First-principles data

Compound, Symmetry, System, Functional, Remark, Result
"ZrO2:Te (Pca2₁, Te on 12.5% of cation sites)", -, "no applied stress, random alloy modelled by one Zr28Te4O64 SQS, single-domain, axis convention: 1 the longest axis, 3 parallel to P on the fluorite-referenced branch", HSE06, not checked against measurements, "piezoelectric charge constant d33 -0.1 pm/V; piezoelectric charge constant d31 -5.1 pm/V; piezoelectric charge constant d32 -1.5 pm/V; piezoelectric charge constant d15 -7.9 pm/V; piezoelectric charge constant d24 8.0 pm/V; piezoelectric strain coefficient d33,f of a laterally clamped film, along c -1.99 pm/V"
clean (10-10) surface of AlN, -, "Cl atom (in AlCl2; bonded to Al) of reacted AlCl3 (split into AlCl2 (on Al and N) and Cl (on Al)), adsorption density 1.08 nm⁻²", r2SCAN+rVV10, other products may be lower, Cl–Al bond length 2.15 Å; vertical position with respect to the top non-H surface atom prior to adsorption 2.4 Å
In2O3 in the Ia-3 structure with 2.08% substitution of O by F (9.5×10²⁰ cm⁻³), -, "regularly spaced neutral dopants, constrained to the pristine r2SCAN cell, no SO coupling", TASK on r2SCAN geometries, the same calculation in HSE06 missed its lab check, "rigid-band blue shift of the absorption edge of the undoped host at the same electron density 1.128 eV; m*e,opt of the undoped host in the RBA at matched carrier density 0.397 m_0; unscreened ħω_p (undoped host, rigid bands, same electron concentration) 1.82 eV"
wurtzite AlN doped with 50% Sc on the cation sites, -, "(0001) film, biaxial strain ε = +2%, one quasi-random cation arrangement in an Al24Sc24N48 cell", r2SCAN+rVV10, -, mean Z* of Al normal to the c axis 2.69 e; average cc component of the Born effective charge tensor of Al 3.04 e; mean Z* of Sc normal to the c axis 3.06 e; average cc component of the Born effective charge tensor of Sc 3.52 e; mean Z* of N normal to the c axis -2.87 e; average cc component of the Born effective charge tensor of N -3.28 e
the reaction MoOCl4* → MoCl4* + O* on Mo(110) precovered with 3.6 C2H5 per nm², -, 1.12 nm² cell, harmonic transition-state theory on rev-vdW-DF2, "this method missed its lab check on clean surfaces' barriers; the barrier may be too high, as the path starts above the reactants' lowest state; the layer rearranges into a higher form than its reference, and a lower one may exist; may be too fast, as any rise to the separated fragments isn't counted", "log10(sr) at 300 °C, with sr the reactive sticking coefficient without blocking by the layer 0.0"
beta-Ga2O3, #12, "lithium-for-gallium substitution, 4-coordinate Ga site, mean Ga–O bond length 1.84 Å, spin-only moments 3 μB (charge +1) and 2 μB (charge 0), charge 0 in a higher-lying local minimum", HISS, the spin is unsure; such values missed their lab check, "E(q = +1, Req of q = 0) − E(q = +1, Req of q = +1) 1.43 eV; mean number of phonons emitted (Huang–Rhys factor) on relaxing in charge state +1 from the charge 0 geometry 34; ħΩ (charge +1, +1/0 configuration coordinate) 38 meV; E(q = 0, Req of q = +1) − E(q = 0, Req of q = 0) 1.43 eV; mean number of phonons emitted (Huang–Rhys factor) on relaxing in charge state 0 from the charge +1 geometry 30; ħΩ (charge 0, +1/0 configuration coordinate) 42 meV"
TiN, Fm-3m, "under a constant hydrostatic pressure of 4 GPa, in tension along [111], other stresses relaxed, stress and strain counted from the hydrostatic state", r2SCAN, past the first instability in r2SCAN, lateral strain ε_lat normal to the plane containing the load axis and [1-10] at 47.5% longitudinal tensile strain -5.3 %
Ta(NH3)Br2(ads) → Ta(NH3)Br(ads) + Br(ads) on ε-TaN(10-11) (N termination), -, -, rev-vdW-DF2, -, "length of the breaking Ta-Br bond in the transition state 3.22 Å; magnitude of the imaginary vibrational wavenumber at the saddle point, slab kept rigid 47 cm⁻¹; net Bader charge on the adsorbate in the activated complex 0.27 e; E_ZPE(TS) − E_ZPE(IS) -0.01 eV"